Simulation summary

Task: estimate the RPBE on r2SCAN geometries result for ruthenium impurity atoms dissolved in trigonal diniobium nitride (Nb$_{2}$N) (P$\bar{3}$1m) (rich limits set by the pure elements or spontaneous vacancies, ignoring other compounds) (remark: not checked against measurements; a lower, disordered structure isn't counted; this route is in doubt).
Answer: Q$_{int}$ (equilibrium, Nb-rich, from the most stable site) 4.23 eV and Q$_{int}$ (equilibrium, N-rich, from the most stable site) 5.45 eV

Task: estimate the r²SCAN result for an In atom (bonded to 6 O; 2.74 Å from the defect) at interstitial H (charge -1; as a hydroxyl; nearest metals In at 2.6 Å, Zn at 2.7 Å, In at 2.7 Å, In at 2.7 Å and In at 2.8 Å) in amorphous In-Ga-Zn oxide (In:Ga:Zn = 2:1:2) (remark: such values missed their lab check, which had only other elements; a learned potential made the glass; it may ionize in a larger cell; metals trap two of the electrons, and in HSE06 such forms are almost never as stable as charge +1; includes a lasting rearrangement of the glass).
Answer: ¹¹⁵In NQCC (C_Q) -191 MHz and η$_{Q}$ 0.35

Task: estimate the transition-state theory on optB88-vdW//r2SCAN+rVV10 result for the reaction O-H* + Ru(EtCp)2 → O-Ru(EtCp)* + EtCpH (Ru(EtCp)2 = bis(ethylcyclopentadienyl)ruthenium) at a full inhibitor layer of 3-hexyne (bound by hexyne + H* → C6H11*; 2.5 per nm²) on a-HfO$_{2}$ with an OH site density of 6.7 sites/nm² (1.19 nm² cell, gas at 10 Pa) (remark: not checked against measurements; from a constrained structure, not a true saddle; one patch of a glass that a learned potential made; with estimated vibrations).
Answer: log₁₀ of the net reaction rate per surface site (s⁻¹) at 150 °C, side reactions ignored -21.4, log₁₀ of the net reaction rate per surface site (s⁻¹) at 250 °C, side reactions ignored -17.6 and log₁₀ of the net reaction rate per surface site (s⁻¹) at 350 °C, side reactions ignored -15.1

Q: What does RPBE//rev-vdW-DF2 give for CNH* → CN* + H* on Al/Ir-terminated IrAl(110)?
A: The activation barrier relative to the adsorbed reactant is 1.10 eV.

Task: estimate the PBEsol ΔSCF on r2SCAN+rVV10 geometries result for a C atom (in C2H5; bonded to 2 H and C, and to Si of the surface) of reacted GaEt3 (split into C4H10ClGa (with Cl from the slab, with no bond to the surface) and C2H5 (on Si)) on Cl-terminated Si(100)-(2×1) (one Cl per dimer atom) (coverage 0.85 per nm²) (remark: not checked against measurements; other products may be lower).
Answer: core-level C 1s binding-energy shift (relative to C bonded to 2 H, C and Ga in gaseous GaEt3) -0.40 eV

Task: estimate the r2SCAN ΔSCF on r2SCAN+rVV10 geometries result for a surface Ni atom (bonded to 4 Si, and to In of the adsorbate; 0.1 Å below the adsorbate-free surface's top heavy atom; one of 2 alike) beside reacted InMe3 (split into CH3In (on Ni and Si) and 2 × CH3 (on Si)) on clean NiSi(010) surface (indexed in Pnma with b as the shortest axis) (coverage 0.89 per nm²) (remark: its lab check passed, but had no case like this; the thin slab distorts; the surface is metastable, as it has a lower form; other products may be lower).
Answer: XPS chemical shift of Ni 2p3/2 from the substrate component -0.84 eV, initial-state Ni 2p3/2 chemical shift referenced to the substrate signal -0.83 eV and final-state term of ΔE$_{B}$(Ni 2p3/2) relative to the substrate peak -0.01 eV

Q: What does r2SCAN+rVV10//rev-vdW-DF2 give for the reaction of adsorbed AlH$_{3}$F with adsorbed RuOF$_{3}$ to form adsorbed RuHOF$_{3}$ and AlH$_{2}$F on Ru(0001) (remark: this method puts whole depositions too far uphill)?
A: The reaction energy with each species adsorbed separately is 0.58 eV.

Q: What does rev-vdW-DF2//r2SCAN+rVV10 give for the reaction MoCl5 → MoCl4* + Cl* (dissociative adsorption) on unpassivated TiN(100) surface (1.16 nm² cell) (remark: r2SCAN+rVV10 missed its lab check on barriers; its electronic state is in doubt)?
A: The E$_{a}$ from the adsorbed state is 0.87 eV, the ΔE‡ measured from the infinitely separated reactants is -4.83 eV and the reverse barrier height E$_{b}$,rev is 1.14 eV.

Q: What does r²SCAN give for an O atom (bonded to 2 In, 1 Ga and 1 Zn; 3.19 Å from the defect) at an O vacancy holding two H (charge 0; as two H on metals; the missing O was bonded to 3 In and 1 Zn; nearest metals In at 2.1 Å, In at 2.3 Å, Zn at 2.3 Å, In at 2.4 Å and Zn at 2.9 Å) in amorphous InGaZnO4 (remark: not checked against measurements; a learned potential made the glass; includes a lasting rearrangement of the glass; with the core hole its sign may differ)?
A: The initial-state O 1s binding energy relative to the average for oxygen in the defect-free film is 0.46 eV and the initial-state chemical shift of the O 1s XPS binding energy from the same atom's defect-free value is 0.22 eV.

Task: estimate the r2SCAN ΔSCF on r2SCAN+rVV10 geometries result for a C atom (in a molecule with no bond to the surface; bonded to 3 H and C) of intact adsorbed Si(nPr)(OMe)3 on SiO$_{2}$ (amorphous, 4.1 surface OH per nm²) (coverage 0.69 per nm²) (remark: not checked against measurements; one small patch, and a learned potential made the glass; the surface is metastable, as it has a lower form).
Answer: core-level C 1s binding-energy shift (relative to C bonded to 3 H and C in gaseous Si(nPr)(OMe)3) -0.96 eV, initial-state part of the C 1s shift (relative to C bonded to 3 H and C in gaseous Si(nPr)(OMe)3) 0.00 eV and final-state (screening) part of the C 1s shift (relative to C bonded to 3 H and C in gaseous Si(nPr)(OMe)3) -0.96 eV

Q: What does ωB97X-D3(BJ) give for gaseous Me2CO (name: acetone)?
A: The Hirshfeld charge per CH$_{3}$ group is 0.06 e, the stockholder (Hirshfeld) charge on the C atom that carries no H is 0.13 e and the Hirshfeld charge on O is -0.25 e.

Q: What does optB88-vdW//rev-vdW-DF2 give for HI* → H* + I* on Mo(111) (remark: not checked against measurements)?
A: The reaction energy with each species adsorbed separately is -2.48 eV.

Q: What does r2SCAN ΔSCF on r2SCAN+rVV10 geometries give for a Cl atom (bonded to 3 Ir of the surface) of reacted HCl (split into Cl (on Ir) and H (on Ir)) on bare Ir(111) (coverage 0.98 per nm²) (remark: not checked against measurements; other products may be lower)?
A: The Cl 2p3/2 core-electron binding energy shift (ΔCEBE) relative to Cl bound to H in an isolated HCl molecule once the adsorbate-free substrate's work function is added is -3.03 eV, the ΔBE_initial(Cl 2p3/2) vs. Cl bonded to H in HCl(g), with Φ of the adsorbate-free surface added is 1.78 eV and the final-state effect on the Cl 2p3/2 core-electron binding energy shift from Cl bonded to H in gaseous HCl, with energy scales aligned by adding the adsorbate-free surface's work function is -4.81 eV.

Task: estimate the HSE06 on r2SCAN geometries result for a Zn atom (neighbours O at 1.92, 1.96 and 1.96 Å; nearest metal Zn at 3.02 Å; 1.78 Å from the defect) at an O vacancy (charge +1; the missing O was bonded to 1 Ga and 3 Zn; nearest metals Zn at 1.8 Å, Ga at 1.8 Å, Zn at 2.4 Å, Zn at 2.7 Å and Zn at 3.3 Å) in amorphous InGaZnO_x (In/Ga/Zn molar ratio 1/3/6) (remark: not checked against measurements; a learned potential made the glass; the isotropic part lacks core polarization; this form is never the stable one in HSE06).
Answer: A$_{iso}$(⁶⁷Zn) 86.4 MHz, ⁶⁷Zn hyperfine principal value (smallest in magnitude) 78.6 MHz, ⁶⁷Zn hyperfine principal value (intermediate in magnitude) 81.5 MHz and largest-magnitude principal value of the ⁶⁷Zn hyperfine tensor 99.2 MHz

Q: What does B3LYP-D4/C-PCM give for the first intermediate in the aqueous oxidation of the Ge-H bond of GeF3-H by H2O2 (3 further explicit waters, etchant at 1 mol/L, multistep oxidation; at this point: adduct)?
A: The germanium–hydrogen separation along the bond to the leaving group is 1.524 Å.

Task: estimate the optB88-vdW//rev-vdW-DF2 result for the reaction CH3N(CH)CHCH(O)N(CH3)CH3* → CH3N(C)CHCH(O)N(CH3)CH3* + H* on Co(0001) (remark: the same calculation in rev-vdW-DF2 missed its lab check).
Answer: activation barrier relative to the adsorbed reactant 0.46 eV